When gaseous CF3CH2CF3 (name: 1,1,1,3,3,3-hexafluoropropane) is calculated with ωB97M-V//ωB97X-D3(BJ), the F 2p component of the MO emptied upon vertical ionization is 62 %, the C 2p component of the MO emptied upon vertical ionization is 33 % and the root-mean-square radius of the orbital emptied on vertical ionisation is 1.9 angstrom.
We ran ωB97M-V//ωB97X-D3(BJ) on gaseous InF3 (name: indium trifluoride) and found that its F 2p component of the MO emptied upon vertical ionization is 96 % and its root-mean-square radius of the orbital emptied on vertical ionisation is 2.0 angstrom.
We ran ωB97M-V//ωB97X-D3(BJ) on gaseous BiF4 (name: bismuth tetrafluoride) and found that its F 2p component of the MO emptied upon vertical ionization is 61 %, its Bi 6s component of the MO emptied upon vertical ionization is 37 % and its root-mean-square radius of the orbital emptied on vertical ionisation is 1.9 angstrom.
When gaseous PbF2 (name: lead difluoride) is calculated with ωB97M-V//ωB97X-D3(BJ), the F 2p component of the MO emptied upon vertical ionization is 60 %, the Pb 6s component of the MO emptied upon vertical ionization is 27 %, the Pb 6p component of the MO emptied upon vertical ionization is 10 % and the root-mean-square radius of the orbital emptied on vertical ionisation is 1.9 angstrom.
When gaseous ScF3 (name: scandium trifluoride) is calculated with ωB97M-V//ωB97X-D3(BJ), the F 2p component of the MO emptied upon vertical ionization is 100 % and the root-mean-square radius of the orbital emptied on vertical ionisation is 2.0 angstrom.
When gaseous BrF4 (name: bromine tetrafluoride) is calculated with ωB97M-V//ωB97X-D3(BJ), the F 2p component of the MO emptied upon vertical ionization is 57 %, the Br 4p component of the MO emptied upon vertical ionization is 34 %, the Br 4s component of the MO emptied upon vertical ionization is 7 % and the root-mean-square radius of the orbital emptied on vertical ionisation is 1.6 angstrom.
When gaseous BrF5 (name: bromine pentafluoride) is calculated with ωB97M-V//ωB97X-D3(BJ), the F 2p component of the MO emptied upon vertical ionization is 73 %, the Br 4p component of the MO emptied upon vertical ionization is 13 %, the Br 4s component of the MO emptied upon vertical ionization is 12 % and the root-mean-square radius of the orbital emptied on vertical ionisation is 1.7 angstrom.
When gaseous c-C3F6O (name: hexafluoropropylene oxide) is calculated with ωB97M-V//ωB97X-D3(BJ), the F 2p component of the MO emptied upon vertical ionization is 38 %, the C 2p component of the MO emptied upon vertical ionization is 29 %, the O 2p component of the MO emptied upon vertical ionization is 25 %, the contribution from outside the free atoms' occupied shells to the orbital emptied by vertical ionisation is 5 % and the root-mean-square radius of the orbital emptied on vertical ionisation is 1.6 angstrom.
When gaseous CHF2CF2CHF2 (name: 1,1,2,2,3,3-hexafluoropropane) is calculated with ωB97M-V//ωB97X-D3(BJ), the F 2p component of the MO emptied upon vertical ionization is 56 %, the C 2p component of the MO emptied upon vertical ionization is 32 %, the H 1s component of the MO emptied upon vertical ionization is 6 %, the contribution from outside the free atoms' occupied shells to the orbital emptied by vertical ionisation is 5 % and the root-mean-square radius of the orbital emptied on vertical ionisation is 1.8 angstrom.
When gaseous PtF5 (name: platinum pentafluoride) is calculated with ωB97M-V//ωB97X-D3(BJ), the F 2p component of the MO emptied upon vertical ionization is 58 %, the Pt 5d component of the MO emptied upon vertical ionization is 41 % and the root-mean-square radius of the orbital emptied on vertical ionisation is 1.6 angstrom.
We ran ωB97M-V//ωB97X-D3(BJ) on gaseous CaF2 (name: calcium difluoride) and found that its F 2p component of the MO emptied upon vertical ionization is 97 % and its root-mean-square radius of the orbital emptied on vertical ionisation is 2.1 angstrom.